Computed values

Task: estimate the r2SCAN+rVV10 result for Sr2GaSbTe5 (Cmc21, orthorhombic).
Answer: mean Bader charge (Sr) 1.49 e, mean Bader charge (Ga) 0.66 e, mean Bader charge (Sb) 0.69 e and mean Bader charge (Te) -0.87 e